DFT results

MVS predicts that Co incorporated on the Ag sublattice (Co_Ag) in AgAlS₂ [P3m1] (25% Co) has a total magnetic moment per cell of 1.998 Bohr magnetons and a largest single-site spin moment (m_max) of 1.956 Bohr magnetons. DFT-r2SCAN gives Cl incorporated on the Se sublattice (Cl_Se) in Sr₂Mn₂OSe₂F₂ [I4/mmm] (1 in 8) (remark: doubtful) a total magnetic moment per cell of 0.000 Bohr magnetons and a largest single-site spin moment (m_max) of 4.098 Bohr magnetons. GAM gives Se substituting for Ni in Ni2GeO4 [Fd-3m] (1 in 8) a total magnetic moment per cell of 14 Bohr magnetons and a largest single-site spin moment (m_max) of 1.527 Bohr magnetons. MVS predicts that Pd incorporated on the Ca sublattice (Pd_Ca) in brownmillerite Ca₂Al₂O₅ (12.5% Pd) has a total magnetic moment per cell of 1.998 Bohr magnetons and a largest single-site spin moment (m_max) of 1.452 Bohr magnetons. DFT (LDA) gives Au substituting for Cd (site 2 of 2) in Mg3Cd2HgS6 [Cm] (1 in 6) a total magnetic moment per cell of 0.949 Bohr magnetons and a largest single-site spin moment (m_max) of 0.218 Bohr magnetons. rVV10 predicts that Ca incorporated on the Sn sublattice (Ca_Sn) in 4H-SnS₂ (1 in 8) (remark: doubtful) has a total magnetic moment per cell of 0.921 Bohr magnetons and a largest single-site spin moment (m_max) of 0.106 Bohr magnetons. HSEsol predicts that a neutral Tl-on-vanadium antisite defect (Tl_V) in Tl₂VF₆ [Fm-3m] (36-atom cell) has a total magnetic moment per cell of 2 Bohr magnetons and a largest single-site spin moment (m_max) of 0.609 Bohr magnetons. DFT-PBEsol gives Ni incorporated on the W sublattice (Ni_W) in ReO3-type WO₃ (1 in 8) (remark: doubtful: the cell isn't fully relaxed) a total magnetic moment per cell of 1.926 Bohr magnetons and a largest single-site spin moment (m_max) of 0.274 Bohr magnetons. DFT-PBEsol predicts that Fe incorporated on the Al sublattice (Fe_Al) in AgAlTe₂ [I-42d] (10% Fe) has a total magnetic moment per cell of 4.928 Bohr magnetons and a largest single-site spin moment (m_max) of 3.326 Bohr magnetons. SCAN gives a neutral Mg monovacancy (V_Mg) in ordered Mg₀.₂₅Cd₀.₇₅O [Cmmm] (32-atom cell) (remark: doubtful: the moment doesn't fit the electron count, so bands are partly filled on this k-mesh) a total magnetic moment per cell of 0.803 Bohr magnetons and a largest single-site spin moment (m_max) of 0.070 Bohr magnetons. HISS predicts that N substituting for C in MoMnGaC [P63mc] (1 in 8) has a total magnetic moment per cell of 24.44 Bohr magnetons and a largest single-site spin moment (m_max) of 3.740 Bohr magnetons. TASK predicts that Sb incorporated on the S sublattice (Sb_S) in GaSF [Pnnm] (1 in 8) has a total magnetic moment per cell of 1 Bohr magnetons and a largest single-site spin moment (m_max) of 0.385 Bohr magnetons. TASK predicts that P incorporated on the O sublattice (P_O) (next to 3 Ca and 3 Mg) in Ca₂MgO₃ [P-3m1] (1 in 12) has a total magnetic moment per cell of 1 Bohr magnetons and a largest single-site spin moment (m_max) of 0.338 Bohr magnetons. SCAN gives a neutral Ge monovacancy (V_Ge) (site 3 of 6) in ordered Sn₀.₂₅Si₀.₂₅Ge₀.₅ [Pmm2] (32-atom cell) (remark: doubtful) a total magnetic moment per cell of 0.000 Bohr magnetons. DFT-PBEsol predicts that a neutral In monovacancy (V_In) (site 1 of 3) in ordered In₀.₆Ga₀.₄N [Cm] (30-atom cell) (remark: doubtful: the moment doesn't fit the electron count, so bands are partly filled on this k-mesh) has a total magnetic moment per cell of 2.78 Bohr magnetons and a largest single-site spin moment (m_max) of 0.507 Bohr magnetons. DFT (LDA) predicts that Mg substituting for In (next to 1 P and 3 Sb) in In2Al3P3Sb2 [R3m] (1 in 8) (remark: doubtful: the moment doesn't fit the electron count, so bands are partly filled on this k-mesh) has a total magnetic moment per cell of 0.582 Bohr magnetons and a largest single-site spin moment (m_max) of 0.056 Bohr magnetons. DFT-PBEsol gives Fe incorporated on the Cu sublattice (Fe_Cu) in stannite-type Cu₂CdSnS₄ (1 in 8) a total magnetic moment per cell of 3.074 Bohr magnetons and a largest single-site spin moment (m_max) of 2.629 Bohr magnetons. MGGAC gives In incorporated on the Sn sublattice (In_Sn) in Tl₂Sn₂S₃ [C2/c] (1 in 8) a total magnetic moment per cell of 1.022 Bohr magnetons and a largest single-site spin moment (m_max) of 0.348 Bohr magnetons. TM gives Au incorporated on the Hg sublattice (Au_Hg) (site 2 of 2) in ordered Cd₀.₅Hg₀.₅Te [P3m1] (1 in 8) (remark: doubtful) a total magnetic moment per cell of 0.379 Bohr magnetons and a largest single-site spin moment (m_max) of 0.045 Bohr magnetons. MS1 gives a neutral Fe monovacancy (V_Fe) in Ra₂FeTaO₆ [Fm-3m] (40-atom cell) (remark: not the ground state; doubtful: the moment doesn't fit the electron count, so bands are partly filled on this k-mesh) a total magnetic moment per cell of 14.33 Bohr magnetons and a largest single-site spin moment (m_max) of 3.849 Bohr magnetons. r²SCAN+D3(BJ)-ATM gives Zr incorporated on the Y sublattice (Zr_Y) in YCuS₂ [P2₁/c] (1 in 8) a total magnetic moment per cell of 1 Bohr magnetons and a largest single-site spin moment (m_max) of 0.504 Bohr magnetons. BLYP gives a neutral F monovacancy (V_F) in RbFeGaF₆ [P312] (27-atom cell) a total magnetic moment per cell of 13 Bohr magnetons and a largest single-site spin moment (m_max) of 3.814 Bohr magnetons. DFT-r2SCAN gives a neutral Ga monovacancy (V_Ga) (site 4 of 4) in Ga₃As₂Sb [R3] (24-atom cell) (remark: doubtful: the moment doesn't fit the electron count, so bands are partly filled on this k-mesh) a total magnetic moment per cell of 1.522 Bohr magnetons and a largest single-site spin moment (m_max) of 0.168 Bohr magnetons. AM05 predicts that a neutral In monovacancy (V_In) (site 6 of 6) in In₆Al₂P₅Sb₃ [Pm] (32-atom cell) (remark: doubtful: the moment doesn't fit the electron count, so bands are partly filled on this k-mesh) has a total magnetic moment per cell of 0.780 Bohr magnetons and a largest single-site spin moment (m_max) of 0.105 Bohr magnetons.